formula  theory  remark  result
amorphous As24Ge24Se41.6S10.4  r2SCAN+D3  a learned potential made the glass  formation energy per atom (ΔEf) -0.104 eV per atom
melt-quenched amorphous ZrO2-Nb2O5-SiO2 (molar ratio 73.8:19:7.1)  r2SCAN with HSE06's shift  a learned potential made the glass  computed Tauc-plot optical bandgap 4.42 eV; n at 633 nm 2.181
melt-quenched amorphous La0.79Y0.21O0.78N0.48  r2SCAN with HSE06's shift  a learned potential made the glass  computed Tauc-plot optical bandgap 2.82 eV; n at 633 nm 2.370
melt-quenched amorphous Si0.66H0.34 (density 2.067 g/cm³)  r2SCAN+rVV10  a learned potential made the glass  Young's modulus E 77.4 GPa; average CN 4.00; mean bond distance 2.331 Å; formation energy per atom (E_form) 0.204 eV per atom; mean normal stress (positive in compression) 3.0 GPa
melt-quenched amorphous TiO2-Nb2O5 (molar ratio 69.3:30.7)  r2SCAN+rVV10  a learned potential made the glass  mass density (ρ) 4.248 g/cc; Young's modulus E 94.0 GPa; mean coordination of the cations 5.69; mean bond distance 1.956 Å; formation energy per atom (E_form) -3.06 eV per atom
melt-quenched amorphous ZrO2-La2O3-SiO2-HfO2 (molar ratio 43:16.3:25.6:15.1)  r2SCAN+rVV10  a learned potential made the glass  mass density (ρ) 5.487 g/cc; Young's modulus E 104 GPa; mean coordination of the cations 5.94; mean bond distance 2.176 Å; formation energy per atom (E_form) -3.56 eV per atom
melt-quenched amorphous TiO2-La2O3-Nb2O5-Al2O3 (molar ratio 72.6:14.6:7:5.7)  DFT-r2SCAN  a learned potential made the glass  εs 24.2
amorphous Si74Ba15B11 oxide  r2SCAN with HSE06's shift  a learned potential made the glass  computed Tauc-plot optical bandgap 6.65 eV; n at 633 nm 1.518
amorphous Sn77Al10In8Zn5 oxide  r2SCAN+rVV10  a learned potential made the glass  mass density (ρ) 6.338 g/cc; Young's modulus E 122 GPa; mean coordination of the cations 5.78; mean bond distance 2.056 Å; formation energy per atom (E_form) -1.87 eV per atom
melt-quenched amorphous Se52Si40S8  r2SCAN with HSE06's shift  a learned potential made the glass  n at 1550 nm 2.237
amorphous Ge17S57Te26  r2SCAN+rVV10  a learned potential made the glass  mass density (ρ) 3.609 g/cc; Young's modulus E 16.1 GPa; average CN 2.36; mean bond distance 2.336 Å; formation energy per atom (E_form) -0.0896 eV per atom
melt-quenched amorphous Nb2O5-TiO2-TeO2 (molar ratio 21.2:8.5:70.3)  DFT-r2SCAN  a learned potential made the glass  εs 29.8
melt-quenched amorphous ZrO2-Al2O3-Nb2O5-Y2O3 (molar ratio 52.9:19.1:16.9:11)  DFT-r2SCAN  a learned potential made the glass  εs 19.3
melt-quenched amorphous Ge40S33Te27  r2SCAN+rVV10  a learned potential made the glass  mass density (ρ) 4.278 g/cc; Young's modulus E 25.1 GPa; average CN 2.79; mean bond distance 2.447 Å; formation energy per atom (E_form) -0.110 eV per atom
amorphous Si89Zr11 oxynitride with 76% N  r2SCAN+rVV10  a learned potential made the glass  mass density (ρ) 3.295 g/cc; Young's modulus E 199 GPa; mean coordination of the cations 4.21; mean bond distance 1.786 Å; formation energy per atom (E_form) -1.54 eV per atom
melt-quenched amorphous Te42As31Ge27  DFT-r2SCAN  a learned potential made the glass  εs 19.2
amorphous As27In19Se54  DFT-r2SCAN  a learned potential made the glass  εs 17.0
amorphous Si68B27Zr5 oxynitride with 59% N  r2SCAN+rVV10  a learned potential made the glass  mass density (ρ) 2.822 g/cc; Young's modulus E 155 GPa; mean coordination of the cations 3.80; mean bond distance 1.676 Å; formation energy per atom (E_form) -1.70 eV per atom
melt-quenched amorphous Se69.4Ge10Te8.6As6Ga6  DFT-HSE06  a learned potential made the glass  computed gap without tail states 1.80 eV
melt-quenched amorphous Se48As35Ge17  r2SCAN+rVV10  a learned potential made the glass  mass density (ρ) 4.413 g/cc; Young's modulus E 19.6 GPa; average CN 2.70; mean bond distance 2.430 Å; formation energy per atom (E_form) -0.0714 eV per atom
amorphous Hf50Si30Ta20 oxide  r2SCAN+rVV10  a learned potential made the glass  mass density (ρ) 6.772 g/cc; Young's modulus E 105 GPa; mean coordination of the cations 5.39; mean bond distance 1.959 Å; formation energy per atom (E_form) -3.31 eV per atom
melt-quenched amorphous Zr0.59Hf0.41O2  r2SCAN+rVV10  a learned potential made the glass  mass density (ρ) 7.119 g/cc; Young's modulus E 143 GPa; mean coordination of the cations 6.56; mean bond distance 2.125 Å; formation energy per atom (E_form) -3.68 eV per atom
a-Co55B22Zr18Sc5  DFT-r2SCAN  a learned potential made the glass  mass density (ρ) 7.353 g/cc; average CN 11.7; mean bond distance 2.558 Å; formation energy per atom (E_form) -0.181 eV per atom
melt-quenched amorphous Se83As11Ge6  r2SCAN with HSE06's shift  a learned potential made the glass  n at 1550 nm 2.642
amorphous B45Si32P23 oxide  DFT-r2SCAN  a learned potential made the glass  εs 3.85
melt-quenched amorphous Al0.72Sr0.17Si0.11O0.66N0.54  r2SCAN+rVV10  a learned potential made the glass  mass density (ρ) 3.338 g/cc; Young's modulus E 144 GPa; mean coordination of the cations 4.48; mean bond distance 2.019 Å; formation energy per atom (E_form) -2.32 eV per atom
melt-quenched amorphous S54Ge31As15  DFT-r2SCAN  a learned potential made the glass  εs 9.60
amorphous Ta82Zr10Si8 oxide  r2SCAN+rVV10  a learned potential made the glass  mass density (ρ) 6.864 g/cc; Young's modulus E 84.2 GPa; mean coordination of the cations 5.40; mean bond distance 1.943 Å; formation energy per atom (E_form) -3.07 eV per atom
melt-quenched amorphous ZrO2-SiO2-TiO2 (23 mol% SiO2 and 19 mol% TiO2, balance ZrO2)  r2SCAN with HSE06's shift  a learned potential made the glass  computed Tauc-plot optical bandgap 4.56 eV; n at 633 nm 2.056
melt-quenched amorphous Se51Sb31Ge18  r2SCAN with HSE06's shift  a learned potential made the glass; this method failed a lab check: Tauc gap, between like materials  computed Tauc-plot optical bandgap 1.06 eV
melt-quenched amorphous Ta2O5-Y2O3-SiO2 (molar ratio 49.6:18.5:31.9)  r2SCAN with HSE06's shift  a learned potential made the glass  computed Tauc-plot optical bandgap 4.97 eV; n at 633 nm 1.919
melt-quenched amorphous Al2O3-Y2O3-SiO2 (molar ratio 57.8:25.7:16.5)  r2SCAN+rVV10  a learned potential made the glass  mass density (ρ) 3.673 g/cc; Young's modulus E 121 GPa; mean coordination of the cations 4.89; mean bond distance 1.965 Å; formation energy per atom (E_form) -3.39 eV per atom